First-principles data

* hcp Al (space group P63/mmc), Pb substituting for Al, 1 in 48: r2SCAN-L (remark: doubtful: it includes the strain energy of another functional's geometry) substitution energy 1.94 eV
* Chevrel phase Mo<sub>6</sub>CdS<sub>8</sub>, O<sub>S</sub> center (next to 1 Cd and 3 Mo), 1 of 16 replaced: r2SCAN+D3(BJ) substitution energy -0.77 eV
* In3PAs2 (space group P63mc), neutral F interstitial, 36-atom cell, from the pure elements: rMS-RPBEl (remark: doubtful: it includes the strain energy of another functional's geometry) formation energy E<sub>f</sub> -1.69 eV
* monoclinic H<sub>6</sub>AlO<sub>4</sub>I (space group C2/c), Ge<sub>Al</sub> center, 1 of 4 replaced: HSE06 a-axis lattice constant 9.663 Å, lattice constant b 14.46 Å, c-axis lattice parameter 5.244 Å, average nearest-neighbor distance at the 6-coordinate dopant site 2.111 Å, atomic volume change ΔΩ/Ω<sub>0</sub> 3.320 %
* cubic Y<sub>2</sub>PdAg (space group Fm-3m), Zn<sub>Ag</sub> center, 1 of 8 replaced: PET-MAD-S 1.6 (machine-learned potential) substitution energy -0.13 eV
* tetragonal AgInSiSe<sub>4</sub> (space group I-4), Zn<sub>In</sub> center, 1 of 5 replaced: r²SCAN theoretical largest energy gap near the Fermi level 1.785 eV, theoretical electronic gap between occupied and empty levels 0.000 eV
* tetragonal CrPt<sub>6</sub>Au (space group P4/mmm): r²SCAN DOS near E<sub>F</sub> (about ±0.4 eV) 1.049 states/eV per atom, DOS spin polarization near E<sub>F</sub> 26.38 %, maximum spin magnetic moment on a single atom 2.935 μB
* Zr6FeZn (space group C2/m), neutral Zn vacancy, 32-atom cell: HSE06 DOS near E<sub>F</sub> (about ±0.4 eV) 0.849 states/eV per atom, DOS spin polarization near E<sub>F</sub> -4.23 %, total magnetic moment per cell 3.776 μB, maximum spin magnetic moment on a single atom 2.482 μB
* monoclinic InAl<sub>3</sub>P<sub>4</sub> (space group Pm), H<sub>i</sub>[0] center, cell size N<sub>atoms</sub> = 32: HSE06 theoretical largest energy gap near the Fermi level 1.379 eV, theoretical electronic gap between occupied and empty levels 0.000 eV
* rhombohedral Mn<sub>3</sub>Ga<sub>4</sub> (space group R-3m), V<sub>Ga</sub>[0] center (11-fold site), supercell of 28 atoms, under gallium-rich conditions: HSE06 (remark: doubtful: it includes the strain energy of another functional's geometry) formation energy E<sub>f</sub> 0.61 eV
* monoclinic In<sub>6</sub>Ga<sub>4</sub>As<sub>3</sub>P<sub>5</sub>Sb<sub>2</sub> (space group Cm): r²SCAN P–neighbour distance averaged over the 4 closest atoms 2.497 Å, As–neighbour distance averaged over the 4 closest atoms 2.581 Å
* tetragonal ZrMo<sub>4</sub>(100) surface (space group I4/m), 7.2 Å thick: HSE06 theoretical band-gap energy 0.00 eV
* hexagonal ScIr<sub>6</sub>Si<sub>4</sub> (space group P-6m2): OFR2 DOS near E<sub>F</sub> (about ±0.4 eV) 0.348 states/eV per atom
* SrRuO3 (space group C2221): r²SCAN DOS near E<sub>F</sub> (about ±0.4 eV) 0.576 states/eV per atom
* tetragonal Co<sub>2</sub>Zn<sub>2</sub>Ga(100) surface (space group P4/mbm), 8.8 Å thick: AM05 (remark: doubtful: it includes the strain energy of another functional's geometry) surface energy 2.29 J m-2
* VMnNiGa (space group F-43m): r²SCAN (remark: doubtful: a missing or small moment may come from starting with too little spin, or none) ΔE<sub>mix</sub> vs. Fm-3m VMn<sub>2</sub>Ga and Fm-3m VNi<sub>2</sub>Ga 164.2 meV atom⁻¹